DFT results

amorphous ternary oxide containing indium and zinc in a mole ratio of 5 to 1, O atom (of a hydroxyl; neighbours In at 2.17 Å (which has 6 O), In at 2.25 Å (6 O), In at 2.25 Å (5 O); H at 0.987 Å; 0.99 Å from the defect) at interstitial H (charge +1; as a hydroxyl; nearest metals In at 2.6 Å, In at 2.7 Å, In at 2.7 Å, In at 2.8 Å and In at 2.8 Å), 1 eV broadening, energy scale calibrated to ZnO's measured peak / LAK with a full core hole on r2SCAN geometries (remark: such values missed their lab check; a learned potential made the glass) / oxygen K-edge XAS onset (0.25 Mb cross-section threshold) 533.85 eV / O K-edge XAS intensity-weighted average energy (IWAE, 528–548 eV) 539.25 eV / E_peak (O K-edge XAS, peak 1 of 2) 537.2 eV / position of the 2nd of 2 oxygen K-edge absorption peaks 538.7 eV
a-InGaZnO₄ (cooling rate 270 K/ps), O atom (neighbours Ga at 1.84 Å (which has 4 O), Ga at 1.91 Å (5 O), Zn at 2.02 Å (5 O)), defect-free, quenched sample 5, 1 eV broadening, energy scale calibrated to ZnO's measured peak / LAK with a full core hole on r2SCAN geometries (remark: such values missed their lab check; a learned potential made the glass) / oxygen K-edge XAS onset (0.25 Mb cross-section threshold) 532.18 eV / O K-edge XAS intensity-weighted average energy (IWAE, 528–548 eV) 538.95 eV / E_peak (O K-edge XAS, peak 1 of 3) 534.3 eV / position of the 2nd of 3 oxygen K-edge absorption peaks 537.9 eV / O K-edge absorption peak energy (3rd of 3 peaks) 545.5 eV